Calculated properties

formula	space group	system	theory	longest S bond length in the first coordination shell [Å]	strain perpendicular to the (001) plane [%]
TaIrS4	Pmn21	+0.8% biaxial strain in the (001) plane	PBE+D3(BJ)	2.599	-0.582